DFT results

r2SCAN+rVV10 gives a TiN(001)/P4mm-KNbO₃(001)/TiN(001) capacitor under short-circuit boundary conditions (16 cation planes thick, ending in NbO2 below and KO above, rock-salt TiN strained to fit the film, started as one domain, polarized away from the top interface, planes counted from the interface that the polarization points away from) (remark: not checked against measurements; the electrode is strained by up to 6.0%) an out-of-plane polar offset Δz(cation–anion) at cation plane 13 of 0.07 Å, an out-of-plane polar offset Δz(cation–anion) at cation plane 14 of 0.09 Å, an out-of-plane polar offset Δz(cation–anion) at cation plane 15 of 0.02 Å and an out-of-plane polar offset Δz(cation–anion) at cation plane 16 of 0.00 Å.